- LiYTe₂ (P3̄m1): GGA-PBEsol hole effective mass mh* harmonically averaged over directions 0.301 m₀, arithmetic mean of the Voigt and Reuss shear moduli 24.86 GPa, Hill-averaged Young's modulus 60.38 GPa, c11 74.37 GPa, c12 24.47 GPa
- Cs2RbBi3Te2SSe3 (P1): DFT-LDA (remark: doubtful) hole effective mass mh* harmonically averaged over directions 0.847 m₀
- CdHgSTe (Pm): HSE hole effective mass mh* harmonically averaged over directions 0.158 m₀
- Mg₂SnS₃ (P3̄m1): mBJ hole effective mass mh* harmonically averaged over directions 0.561 m₀
- BiRhF₆ (R3̄): r²SCAN hole effective mass mh* harmonically averaged over directions 2.708 m₀, arithmetic mean of the Voigt and Reuss shear moduli 17.05 GPa, Hill-averaged Young's modulus 41.86 GPa, c11 40.01 GPa, c12 6.50 GPa
- CaMgCd₂O₄ (Cmmm): GGA-PBEsol (remark: doubtful) hole effective mass mh* harmonically averaged over directions 0.700 m₀
- CdMg₂S₂Se (Cmc2₁): GGA-PBEsol hole effective mass mh* harmonically averaged over directions 0.666 m₀, arithmetic mean of the Voigt and Reuss shear moduli 16.50 GPa, Hill-averaged Young's modulus 45.00 GPa, VRH Poisson's ratio 0.364, polycrystalline P-wave velocity 4.723 km/s
- NaAgTe (P63/mmc): WC (remark: doubtful: the gap is so narrow that the bands may be inverted) hole effective mass mh* harmonically averaged over directions 0.062 m₀